Calculated properties

monoclinic ZrO2 in P21/c, La on Zr's site next to Ta on Zr's site, charge +1, spin 1/2, about C1 symmetry, nucleus: Zr with 7 O at 2.03 to 2.27 Å, 2.27 Å from the atom with the most spin | HSE06 hybrid DFT (remark: hardly checked against measurements for such a metal; a lower, rearranged state exists; the isotropic part lacks core polarization) | axial ⁹¹Zr hyperfine coupling b (A∥ = a + 2b): 0.32 MHz
zircon-type ZrSiO4, H_i-Y_Zr associate, charge -1, spin 1/2, about C1 symmetry, nucleus: Zr with 8 O at 2.16 to 2.35 Å and 1 H at 2.55 Å, with the most spin | r2SCAN on HSE06 geometries (remark: hardly checked against measurements for such a metal; this charge is never the stable one; the orbital term is left out, and may be large; the isotropic part lacks core polarization; in a test radical the isotropic part was over 25% off the all-electron value) | axial ⁹¹Zr hyperfine coupling b (A∥ = a + 2b): 22.3 MHz
ordered Hf0.5Zr0.5O2 in Pc, No. 7, W_Hf-La_Zr associate, polar orthorhombic phase, Hf and Zr in alternate (001) planes, charge -1, spin 1, about C1 symmetry, nucleus: Zr with 7 O at 2.04 to 2.25 Å, 3.43 Å from the atom with the most spin | DD-PBE0 on HSE06 geometries (remark: hardly checked against measurements for such a metal; the isotropic part lacks core polarization) | axial ⁹¹Zr hyperfine coupling b (A∥ = a + 2b): -0.32 MHz